First-principles data

The reaction Si-Si + HBr → Si-Br + H-Si of one molecule with one Si-Si bond in Si40C44H60 model of a-SiC:H at 42 at% H (at one 2.39 Å bond picked as typical, with the attacked Si bonded to 1 H, 2 C and 1 Si, and the leaving Si to 2 C and 2 Si at angles of 95°, 115° and 130° to the bond, in the product) was studied in r²SCAN+rVV10 (remark: the glass is a bond-switching model), where its distance between the attacked and leaving Si atoms equals 3.67 angstrom, its Si···Br separation of the attacked centre and the guest molecule's Br equals 2.23 angstrom, its Br–H distance (Br from the molecule, H the transferred atom) equals 2.53 angstrom and its Si(leaving)–H(transferred) distance equals 1.47 angstrom.
Within r²SCAN+rVV10, the reaction Si-Si + HCl → Si-Cl + H-Si of one molecule with one Si-Si bond in hydrogenated silicon-rich silicon nitride (SRN, a-SiN:H, H atomic fraction 13%) represented by Si52N56H16 (at one 2.43 Å bond picked for a low transition state, with the attacked Si bonded to 3 N and 1 Si, and the leaving Si to 1 H, 2 N and 1 Si at angles of 106°, 110° and 117° to the bond, in the product) (remark: the glass is a bond-switching model; other bonds change too; the attacked bond doesn't fully break) is found to have a distance between the attacked and leaving Si atoms of 2.88 angstrom, a Si···Cl separation of the attacked centre and the guest molecule's Cl of 2.19 angstrom, a Cl–H distance (Cl from the molecule, H the transferred atom) of 2.46 angstrom and a Si(leaving)–H(transferred) distance of 1.50 angstrom.